Computed values

When Y$_2$ScCuAg$_2$O$_6$ (C2) is calculated with HSE06, the computed band gap is 3.62 eV.
In experiments on In0.5Ga0.5As (alloy), the band gap is 0.8 eV (polycrystal, 100 K, direct, n = 5e16 to 2.5e18 cm-3, photoconductivity). When CuAu-I ordered In$_{0.5}$Ga$_{0.5}$As (+2% [001] uniaxial strain) is calculated with LDA (VWN), the computed band gap is 0.00 eV.
When BaLa2YRu (P4/mmm) is calculated with HSE06, the computed band gap is 0.00 eV.
When ordered CdBeS$_{0.5}$Te$_{1.5}$ (P3m1) is calculated with vdW-DF3-opt1, the computed band gap is 0.45 eV.
When BaCa$_2$Ta$_2$O$_8$ (R3m) is calculated with DD-RSH-CAM, the computed band gap is 7.24 eV.
When SnSi$_6$C (P$\bar{4}$2m) (biaxial ε$_∥$ = -2.4%, (001) plane) is calculated with HSE06, the computed band gap is 0.00 eV.
We ran WC on BaZrAs$_2$O$_8$ (P$\bar{3}$) and found that its computed band gap is 3.96 eV.
When LaYHgZn (F$\bar{4}$3m) is calculated with mBEEF, the computed band gap is 0.00 eV.
When K$_2$Li$_2$SnTe$_4$ (Fmm2) is calculated with HISS, the computed band gap is 2.00 eV.
When YScO3 (amorphous) is measured, the band gap is 6.0 eV (film). We ran HSE06 on YScO$_3$ (yttrium scandate) (Imma) and found that its computed band gap is 5.22 eV.
We ran HSE06 on Pb$_4$HgS$_5$ (R$\bar{3}$m) and found that its computed band gap is 1.01 eV.
When SnSeTe (C2/m) is calculated with BEEF-vdW (remark: doubtful: it relaxed to a cell whose proportions differ from the given one's by over 8%), the computed band gap is 0.00 eV.
When CoAg$_7$ (Fmmm) is calculated with HSE12s, the computed band gap is 0.00 eV.
We ran vdW-DF3-opt1 on InNbO$_4$ (indium niobate) (C2/m) and found that its computed band gap is 3.54 eV.
When LaCo$_2$Si (R$\bar{3}$m) is calculated with HSE06, the computed band gap is 0.00 eV.
When GeSnO4 (Cc) is calculated with HSE06, the computed band gap is 4.41 eV.